Simulation summary

PBE+U run on CrYTeO₆ (space group P3̄1c) finished: formation energy = -2.55 eV/atom
r2SCAN run on OsFe2Pt (space group P4/mmm) (remark: doubtful: it includes the strain energy of another functional's geometry) finished: formation energy = -0.01 eV/atom